Simulation summary

Y2ScTe2 (101) in #127, 12.4 Å slab
functional: DFT-PBEsol
electronic density of states near the Fermi level (within about 0.2 eV): 1.114 states/eV per atom

LaZr2Ir2 in #139
functional: r2SCAN+SOC
electronic density of states near the Fermi level (within about 0.2 eV): 0.739 states/eV per atom

TaRh2 (001) in #141, 6.0 Å slab
functional: DFT (LDA)
electronic density of states near the Fermi level (within about 0.2 eV): 0.632 states/eV per atom

Mg6AuZn in #139
functional: vdW-DF-C09
electronic density of states near the Fermi level (within about 0.2 eV): 0.345 states/eV per atom

SrCa2Ga in #123
functional: DFT-PBEsol
electronic density of states near the Fermi level (within about 0.2 eV): 1.010 states/eV per atom
mean Fermi speed: 3.274 10⁵ m/s
G_H: 13.90 GPa
Hill Young's modulus E_H: 34.57 GPa
elastic constant C11: 44.67 GPa
elastic constant C12: 7.58 GPa

SrOsO3 in #12
functional: DFT-r2SCAN
electronic density of states near the Fermi level (within about 0.2 eV): 0.272 states/eV per atom

Sr2RhGa in #160
functional: r2SCAN+D3(BJ)
electronic density of states near the Fermi level (within about 0.2 eV): 0.668 states/eV per atom

Mg2Si (magnesium silicide) in #189, (10-10) surface plane, 6.1 Å slab
functional: r2SCAN+rVV10
remark: doubtful
electronic density of states near the Fermi level (within about 0.2 eV): 0.542 states/eV per atom